At the harmonic transition-state theory on rev-vdW-DF2 level, the reaction NH3* + O* → NH2* + OH* on Ni/Si-terminated NiSi(010) (axes b < a < c) (remark: this method missed its lab check on barriers) shows a log₁₀(k_1/s⁻¹), forward step, per site with θ = 1 for each adsorbed reactant, T = 200 °C of 7.3, a log₁₀(k_1/s⁻¹), forward step, per site with θ = 1 for each adsorbed reactant, T = 300 °C of 8.2, a log₁₀(k_1/s⁻¹), forward step, per site with θ = 1 for each adsorbed reactant, T = 400 °C of 8.8 and a log10 k_b (s⁻¹ per site, unit coverages) at 300 °C of 9.3.

According to harmonic transition-state theory on optB88-vdW//rev-vdW-DF2, the surface reaction Si₂H₆_ads + F_ads → SiH₃SiH₂_ads + HF_ads on Si-terminated tetragonal MoSi₂(112) (remark: the same calculation in rev-vdW-DF2 missed its lab check on barriers; a lower path, on which other bonds change too, may exist) has a log₁₀(k_1/s⁻¹), forward step, per site with θ = 1 for each adsorbed reactant, T = 200 °C of -8.1, a log₁₀(k_1/s⁻¹), forward step, per site with θ = 1 for each adsorbed reactant, T = 300 °C of -4.6, a log₁₀(k_1/s⁻¹), forward step, per site with θ = 1 for each adsorbed reactant, T = 400 °C of -2.1 and a log10 k_b (s⁻¹ per site, unit coverages) at 300 °C of 3.0.

According to harmonic transition-state theory on r2SCAN+rVV10//rev-vdW-DF2, the reaction MoH2Cp2* → MoH2(Cp)* + (Cp)* on Mo(110) precovered with 1.1 (Cp) per nm² (1.75 nm² cell) (remark: the same calculation in rev-vdW-DF2 missed its lab check on clean surfaces' barriers; it may split as it lands; the barrier may be far too high, as the path may not begin at the reactant's lowest pose; may be too fast, as any rise to the separated fragments isn't counted) has a log10 of the forward rate constant in s⁻¹ at 200 °C of 7.8, a log10 of the forward rate constant in s⁻¹ at 300 °C of 8.7 and a log10 of the forward rate constant in s⁻¹ at 400 °C of 9.4.

According to harmonic transition-state theory on rev-vdW-DF2, on Rh(211), the step SiH₂OC(CH₃)(CHC(CH₃)(O))(a) → acac(a) + SiH₂(a) (acac: acetylacetonate) (remark: this method missed its lab check on barriers; the barrier may be too low, as DFT didn't follow the whole path) has a log10 of the forward rate constant in s⁻¹ at 200 °C of 5.1, a log10 of the forward rate constant in s⁻¹ at 300 °C of 6.7, a log10 of the forward rate constant in s⁻¹ at 400 °C of 7.8 and a log10 k_b (s⁻¹ per site, unit coverages) at 300 °C of 6.3.

According to harmonic transition-state theory on optB88-vdW//rev-vdW-DF2, the dissociation step *CH₃C(O)₂CC(CH)O → *CH₃C(O)O + *CHC(C)O on the (101̄5) facet of Ru (remark: the same calculation in rev-vdW-DF2 missed its lab check on barriers) has a log10 of the forward rate constant in s⁻¹ at 200 °C of 6.4, a log10 of the forward rate constant in s⁻¹ at 300 °C of 7.7, a log10 of the forward rate constant in s⁻¹ at 400 °C of 8.6 and a log10 k_b (s⁻¹ per site, unit coverages) at 300 °C of -2.8.

According to harmonic transition-state theory on RPBE//rev-vdW-DF2, *CCHCH₂CHC → *CCHCHCHC + *H over Ir(111) has a log10 of the forward rate constant in s⁻¹ at 200 °C of 1.7, a log10 of the forward rate constant in s⁻¹ at 300 °C of 3.7, a log10 of the forward rate constant in s⁻¹ at 400 °C of 5.1 and a log10 k_b (s⁻¹ per site, unit coverages) at 300 °C of 2.7.

At the harmonic transition-state theory on rev-vdW-DF2 level, the reaction TiCpCl3* → Ti(cyclo[CCHCHCHCH])Cl3* + H* on Al-terminated γ-TiAl(110) (remark: this method missed its lab check on barriers) shows a log10 of the forward rate constant in s⁻¹ at 200 °C of 3.2, a log10 of the forward rate constant in s⁻¹ at 300 °C of 4.8, a log10 of the forward rate constant in s⁻¹ at 400 °C of 5.9, a log10 k_b (s⁻¹ per site, unit coverages) at 300 °C of -2.1 and a base-10 logarithm of the reactive sticking coefficient at 300 °C of -4.3.

According to harmonic transition-state theory on rev-vdW-DF2, MoO₂* decomposition to MoO* + O* over Mo/N-terminated β-Mo₂N(001) (remark: this method missed its lab check on barriers) has a log10 of the forward rate constant in s⁻¹ at 200 °C of -6.6, a log10 of the forward rate constant in s⁻¹ at 300 °C of -3.1, a log10 of the forward rate constant in s⁻¹ at 400 °C of -0.7 and a log10 k_b (s⁻¹ per site, unit coverages) at 300 °C of 9.6.